Bi<sub>3</sub>Cd/amorphous Al<sub>2</sub>O<sub>3</sub> by DFT (r2SCAN) (remark: a learned potential made the glass) => work function of the parted electrode 4.082 eV, unrelaxed work of separation 0.330 J/m²
PtSe<sub>2</sub>(0001) [P-3m1]/AlGaAs<sub>2</sub>(112) [P-4m2] [zincblende (110)] interface by r²SCAN+rVV10 (remark: this method failed a lab check: work of separation) => work of separation 0.27 J/m²
Sb<sub>2</sub>AsS<sub>2</sub>(20-1) [C2/m]/SiGe(110) [F-43m] interface by r²SCAN+rVV10 => work of separation 0.90 J/m², shortest distance across 2.11 Å, interface dipole -0.27 eV
2D heterostructure HfNI/HfSSe by HSE06 with r²SCAN's spin-orbit shift => calculated lower sheet's gap 1.411 eV, calculated upper sheet's gap 1.367 eV